First-principles data

## ZnGeSi2N4 [I-4], external pressure of 6 GPa
MACE-MPA-0 (machine-learned potential) results
volume per atom: 11 Å^3/atom